Computed values

compound & space group & theory & remark & formation energy from the elements [eV/atom] & experimental value \\
\hline
ordered Hg$_{0.8}$Cd$_{0.2}$S & I$\bar{4}$m2 & r2SCAN meta-GGA & - & -0.3 & - \\
Hg3ZnSe3Te & Pm & WC & doubtful: it includes the strain energy of another functional's geometry & -0.3 & - \\
Pb1 S3 Se1 Sn3 & Pmmm & r2SCAN+SOC & - & -0.4 & - \\
As1 Hf2 Zr2 & P$\bar{3}$m1 & DFT-LDA & - & -0.3 & - \\
MgNiO2 & Pmmm & optB88-vdW & doubtful: it includes the strain energy of another functional's geometry & -2.0 & - \\
SrCaPt2Mg & Imm2 & r2SCAN meta-GGA & - & -0.9 & - \\
ordered Ga$_{1.5}$Al$_{0.5}$AsBi & Pmm2 & r2SCAN meta-GGA & - & -0.2 & - \\
Zr3RhZn3Ge2 & P-62m & r2SCAN+SOC & doubtful: it includes the strain energy of another functional's geometry & -0.7 & - \\
S1 Sn1 Y2 & R$\bar{3}$m & WC & - & -1.4 & - \\
ordered Ga$_{1.5}$Al$_{0.5}$NP & P3m1 & DFT (PBEsol) & - & -0.3 & - \\
Pt3 Zn1 & Cmmm & DFT (PBEsol) & - & -0.3 & - \\
Ba2CuIn & Fm-3m & DFT (PBEsol) & - & -0.1 & - \\
Rh3 Si1 & P4/mmm & DFT (PBEsol) & - & -0.4 & - \\
CsZnInBr5Cl & P1 & PET-OMAD-S (machine-learned potential) & - & -1.2 & - \\
ordered PbSe$_{0.5}$Te$_{0.5}$ & P$\bar{6}$m2 & HSE06 hybrid DFT & - & -0.4 & - \\
Co2 Ga1 Ge2 & P$\bar{3}$m1 & HSE06 hybrid DFT & - & 0.0 & - \\
O5 Sn1 W1 & Amm2 & TPSS & doubtful: it includes the strain energy of another functional's geometry & -1.8 & - \\
Mg3Hf2Ru & P4/mmm & r2SCAN meta-GGA & - & -0.2 & - \\
V3S2 & I4/mmm & r2SCAN+rVV10 & - & -0.9 & - \\
Cu1 Mg1 Sr1 & P4/nmm & r2SCAN meta-GGA & - & 0.0 & - \\
ordered Hf$_{0.5}$Ti$_{0.5}$GeC$_{2}$ & P3m1 & r2SCAN+D3(BJ) & - & 0.1 & - \\
cubic perovskite AgZnF$_{3}$ & - & DFT-LDA & - & -2.0 & - \\
ordered Na$_{0.5}$Li$_{1.5}$BeTeS & Cm & r2SCAN meta-GGA & - & -1.0 & - \\
Cd1 Se4 Si1 Tl2 & I$\bar{4}$2m & HSE06 hybrid DFT & - & -0.6 & - \\
N3 Y4 & I4/mmm & optB88-vdW & doubtful: it includes the strain energy of another functional's geometry & -1.7 & - \\
strontium zirconium trioxide (SrZrO$_{3}$) & P6$_{3}$/mmc & HSE06 hybrid DFT & - & -3.3 & SrZrO3 (Pnma): formation enthalpy = -1778.2 kJ/mol (298 K) \\
Ge1 In2 Mg1 O6 & R$\bar{3}$ & HSE06 hybrid DFT & - & -1.9 & - \\
Ge1 K1 N1 O1 & Pmmn & RPA@r2SCAN & - & -0.8 & - \\
As1 B2 In2 P3 & Pm & DFT-LDA & - & 0.0 & - \\
ordered Zn$_{0.2}$Mg$_{0.8}$Se$_{0.4}$Te$_{0.6}$ & I$\bar{4}$m2 & MACE-MPA-0 (machine-learned potential) & - & -0.9 & - \\
Ba3 O8 Ta2 & R$\bar{3}$m & DFT (PBEsol) & - & -3.0 & - \\
Ba3 Mg1 O1 & Pm$\bar{3}$m & vdW-DF & - & -1.2 & - \\